{"compound": "tetragonal Fe₁₅GaGe₄", "space_group": "P4/mmm", "method": "r²SCAN", "average Bader volume of Fe [Å3]": 11.4, "average Bader volume of Ga [Å3]": 13.1, "average Bader volume of Ge [Å3]": 15.0}
{"compound": "orthorhombic Mg₂PtCu", "space_group": "Pmmm", "method": "r²SCAN", "average Bader volume of Mg [Å3]": 5.5, "average Bader volume of Pt [Å3]": 27.8, "average Bader volume of Cu [Å3]": 22.8}
{"compound": "tetragonal RaHAt", "space_group": "P4/nmm", "method": "r2SCAN+rVV10", "average Bader volume of Ra [Å3]": 31.8, "average Bader volume of H [Å3]": 13.3, "average Bader volume of At [Å3]": 51.8}
{"compound": "triclinic C₈H₂₄Cl₂CuN₄O₈", "space_group": "P1̄", "method": "r2SCAN+rVV10", "average Bader volume of N [Å3]": 10.0, "average Bader volume of H [Å3]": 5.6, "average Bader volume of Cu [Å3]": 10.6, "average Bader volume of C [Å3]": 8.1, "average Bader volume of O [Å3]": 16.3, "average Bader volume of Cl [Å3]": 5.4}
{"compound": "Mg3PtAu", "space_group": "Fmmm", "method": "r²SCAN", "average Bader volume of Mg [Å3]": 6.5, "average Bader volume of Pt [Å3]": 37.2, "average Bader volume of Au [Å3]": 35.7}
{"compound": "tetragonal Y₂FePt₄Si₃", "space_group": "P4̄m2", "method": "r²SCAN", "average Bader volume of Y [Å3]": 14.8, "average Bader volume of Fe [Å3]": 11.7, "average Bader volume of Pt [Å3]": 23.8, "average Bader volume of Si [Å3]": 12.0}
{"compound": "orthorhombic CuInZrSe₂S", "space_group": "Cmcm", "method": "r²SCAN", "average Bader volume of Cu [Å3]": 12.9, "average Bader volume of In [Å3]": 25.8, "average Bader volume of Zr [Å3]": 13.2, "average Bader volume of Se [Å3]": 29.6, "average Bader volume of S [Å3]": 23.2}
{"compound": "monoclinic La₃YTe₆", "space_group": "P2₁/c", "method": "r2SCAN+rVV10", "average Bader volume of La [Å3]": 23.9, "average Bader volume of Y [Å3]": 16.0, "average Bader volume of Te [Å3]": 45.0}
{"compound": "monoclinic ordered CaHf₀.₅Zr₀.₅As₂", "space_group": "P2/m", "method": "r²SCAN", "average Bader volume of Ca [Å3]": 13.6, "average Bader volume of Hf [Å3]": 14.3, "average Bader volume of Zr [Å3]": 14.4, "average Bader volume of As [Å3]": 31.8}
{"compound": "orthorhombic Fe₃Rh₄Al", "space_group": "Pmmm", "method": "r²SCAN", "average Bader volume of Fe [Å3]": 10.2, "average Bader volume of Rh [Å3]": 17.7, "average Bader volume of Al [Å3]": 5.3}
{"compound": "orthorhombic ZrSbSe", "space_group": "Immm", "method": "r²SCAN", "average Bader volume of Zr [Å3]": 14.6, "average Bader volume of Sb [Å3]": 28.8, "average Bader volume of Se [Å3]": 27.3}
{"compound": "cubic Zr₄Co₂N", "space_group": "Fd3̄m", "method": "r²SCAN", "average Bader volume of Zr [Å3]": 15.0, "average Bader volume of Co [Å3]": 20.2, "average Bader volume of N [Å3]": 12.0}
{"compound": "orthorhombic K₂ZrSe₃", "space_group": "Cmcm", "method": "r2SCAN+rVV10", "average Bader volume of K [Å3]": 23.3, "average Bader volume of Zr [Å3]": 14.9, "average Bader volume of Se [Å3]": 43.1}
{"compound": "rhombohedral MgHf₃Rh₄", "space_group": "R3̄m", "method": "r²SCAN", "average Bader volume of Mg [Å3]": 5.4, "average Bader volume of Hf [Å3]": 13.0, "average Bader volume of Rh [Å3]": 22.3}
{"compound": "tetragonal Ti₂Ru", "space_group": "I4/mmm", "method": "r²SCAN", "average Bader volume of Ti [Å3]": 11.9, "average Bader volume of Ru [Å3]": 21.4}
{"compound": "La2Au4ZnGa3", "space_group": "P-4m2", "method": "r²SCAN", "average Bader volume of La [Å3]": 22.5, "average Bader volume of Au [Å3]": 25.2, "average Bader volume of Zn [Å3]": 14.8, "average Bader volume of Ga [Å3]": 15.7}